DFT results

- O vacancy close to the Si(110)/SiO2 interface, within a-SiO2, 5.5 Å beyond interface 2, first shell of 2 Si: HSE06 (remark: one site in one model; shallow levels aren't counted) single stable charge state over the full range of E_F in the Si gap 0.00 e